Within dielectric-dependent r²SCAN hybrid on r²SCAN geometries, gallium replacing silicon at the carbon core of the Lomer edge dislocation in cubic SiC in F4̄3m (Burgers vector 1/2⟨110⟩, line along ⟨110⟩, glide plane (001), core structure: 5/7 ring, one defect per 12.3 Å of line) (remark: the same calculation in r2SCAN missed its lab check in Si; the crystal between the cell's cores is strongly sheared) is found to have a dislocation binding energy of the defect with charge -1, positive if attractive of 1.35 eV.

Within HSE06 on r²SCAN geometries, iron on the silicon site at the undissociated 60° dislocation in cubic Si in Fd3̄m (Burgers vector 1/2⟨110⟩, line along ⟨110⟩, glide plane (111), core structure: glide set, with a 5/7 ring and its core atoms paired along the line, one defect per 15.4 Å of line) (remark: the same calculation in r2SCAN missed its lab check) is found to have a binding energy to the dislocation (positive = attractive) at a Fermi level 0.23 eV above the VBM of 1.61 eV and a binding energy to the dislocation (positive = attractive) at a Fermi level 0.73 eV above the VBM of 1.28 eV.

Silicon replacing gallium at the arsenic core of the Lomer edge dislocation in cubic GaAs in F4̄3m (Burgers vector 1/2⟨110⟩, line along ⟨110⟩, glide plane (001), core structure: 5/7 ring, one defect per 16.0 Å of line) was studied in dielectric-dependent r²SCAN hybrid on r²SCAN geometries (remark: the same calculation in r2SCAN missed its lab check in Si; includes the potential of a charged line, which depends on the cell; the crystal between the cell's cores is strongly sheared), where its dislocation binding energy of the defect with charge +1, positive if attractive equals 0.22 eV.